Simulation summary

intermetallic Nb11Os in #71 (at 3 GPa) was studied in HISS, where its theoretical electronic band gap equals 0.00 eV. ClLaSe in #62 was studied in DFT (r2SCAN), where its average volume per atom equals 25.5 Å^3/atom. francium cadmium hydride (Fr2CdH4) in #139 (+5.4% shear strain between [001] and [110]) was studied in PET-MAD-S 1.6+D3(BJ) (machine-learned potential) (remark: doubtful: it relaxed to a cell whose proportions differ from the given one's by over 8%), where its energy relative to the unstrained structure equals 4.236 meV/atom and its shearing stress (τ) equals 0.401 GPa. Within SCAN, AgGeNO in #59 is found to have an electronic density of states near the Fermi level (within about 0.2 eV) of 0.145 states/eV per atom. Within optB86b-vdW+U, ordered CdS0.5Se0.25Te0.25 in #121 is found to have a theoretical electronic band gap of 0.55 eV. Within SevenNet-0 (machine-learned potential), cadmium molybdenum fluoride (CdMoF6) in #148 is found to have a frequency of the lowest Γ-point optical mode (negative values denote imaginary frequencies) of -191.6 cm⁻¹. aluminum niobium oxide (Al3NbO7) in #63 was studied in hybrid DFT (HSE06), where its theoretical minimum direct band gap equals 2.656 eV, its Voigt–Reuss–Hill shear modulus equals 58.79 GPa, its modulus of elasticity (Hill average) equals 148.9 GPa, its Poisson's ratio (Hill) equals 0.267, its isotropic aggregate VP equals 7.291 km s⁻¹ and its polycrystalline transverse sound velocity equals 4.112 km s⁻¹. Within PET-OMat-S (machine-learned potential), Zr4PdAu in P4/mmm is found to have an elastic stiffness constant C44 of 61.72 GPa, a Poisson's ratio (Hill) of 0.346, an isotropic aggregate VP of 4.323 km s⁻¹, a polycrystalline transverse sound velocity of 2.100 km s⁻¹ and a θD from elastic constants of 255.6 K. Within DFT (LDA), intermetallic MgScPtCu in #216 is found to have a formation energy per atom of -0.68 eV per atom. Within EAM (force field), intermetallic CuAg in #59 is found to have a frequency of the lowest Γ-point optical mode (negative values denote imaginary frequencies) of 76.97 cm⁻¹. Ti3N in R-3c was studied in vdW-DF2, where its average volume per atom equals 14.5 Å^3/atom. Within DFT-PBEsol, barium strontium platinum germanide (BaSrPtGe) in #160 is found to have a theoretical electronic band gap of 0.00 eV. Within DFT-PBEsol, intermetallic TiRhCu2 in #123 is found to have an elastic stiffness constant C13 of 163.9 GPa, an elastic stiffness constant C33 of 231.9 GPa, an elastic stiffness constant C44 of 102.3 GPa, an orientationally averaged unscreened plasma frequency of 3.580 eV, a bare in-plane plasma frequency ωp,ab of 3.866 eV and an ωp ∥ c of 2.926 eV. Within DFT (LDA), intermetallic NiGaAl in #216 is found to have an electronic density of states near the Fermi level (within about 0.2 eV) of 0.404 states/eV per atom and an average Fermi velocity of 9.544 10⁵ m/s. Within optB86b-vdW, lutetium tantalate (LuTaO4) in #63 (remark: doubtful: it includes the strain energy of another functional's geometry) is found to have a formation energy per atom of -3.25 eV per atom. Y2Rh3Cu in R-3m was studied in MACE-MPA-0 (machine-learned potential) (remark: without LO-TO splitting), where its top zone-centre optical mode equals 244 cm⁻¹.